iron metagermanate clinopyroxene (001), t_film = 7.5 Å by HSE12 → maximum local spin moment 3.617 Bohr magnetons